Simulation summary

According to EAM (force field), Fe4Pd5 (space group I4/mmm) (remark: doubtful: the cell is unstable against strain in DFT) has a G_VRH of 56.21 GPa, a Hill-averaged Young's modulus of 152.8 GPa, a single-crystal elastic constant C11 of 277.0 GPa, a single-crystal elastic constant C12 of 101.2 GPa, a single-crystal elastic constant C13 of 158.9 GPa and a single-crystal elastic constant C33 of 229.9 GPa.
At the HSE06 level, ordered CdSe0.4Te0.6 (space group R3m) shows a calculated VBM–CBM gap of 1.04 eV. Experiment gives CdSe0.4Te0.6 (alloy) a band gap of 1.32 eV (minimum of gap versus composition).
According to PBEsol, Cu2BaO2 (space group I41/amd) (+4.5% [100]/[001] shear strain) has an E(ε) − E(0) of 1.735 meV atom⁻¹ and a shear stress σs of 0.777 GPa.
According to MACE-MPA-0 (machine-learned potential), ThCr2Si2-type Co2SrSi2 ((001) in-plane biaxial strain of +1%, no out-of-plane cell relaxation) has an E(ε) − E(0) of 2.123 meV atom⁻¹ and a half-trace of the in-plane stress tensor (compression negative) of 1.982 GPa.
According to HSEsol, PtTa5 (space group Cmmm) has a calculated VBM–CBM gap of 0.00 eV.
At the SevenNet-0 (machine-learned potential) level, caesium arsenate (Cs3AsO4) (space group P63) shows an enthalpy of formation of -1.67 eV per atom. As measured, Cs3AsO4 (phase not stated) has a formation enthalpy of -1668.5 kJ/mol (298.15 K).
According to rigid-ion Morse (force field), ilmenite-type zinc tin trioxide has a V/N of 11.2 Å3/atom.
At the PET-OMAD-S (machine-learned potential) level, ordered Mg0.5Hg0.5S0.25Se0.75 (space group P3m1) shows a V/N of 26.6 Å3/atom.
According to PET-MAD-S 1.6 (machine-learned potential), B20 AlPd ((001) in-plane biaxial strain of +2%, no out-of-plane cell relaxation) has an E(ε) − E(0) of 10.75 meV atom⁻¹ and a half-trace of the in-plane stress tensor (compression negative) of 5.728 GPa.
According to r²SCAN, ordered AlP0.5As0.5 (space group P3m1) has a V/N of 21.6 Å3/atom.
According to PBEsol, CdCaGe (space group P4/nmm) has a single-crystal elastic constant C33 of 100.4 GPa, a single-crystal elastic constant C44 of 30.96 GPa, a ν_VRH of 0.248, an aggregate compressional wave velocity VP of 4.243 km/s, a S-wave velocity of the polycrystalline material of 2.456 km/s and a θD from elastic constants of 285.3 K.
According to HSE06, Zn3BeO4 (space group P-4m2) has a calculated VBM–CBM gap of 3.05 eV.